Simulation summary

CsYCdBr<sub>6</sub> in No. 149 by vdW-DF3-opt2 (remark: doubtful: it relaxed to a cell whose proportions differ from the given one's by over 8%) => calculated smallest direct gap 3.107 eV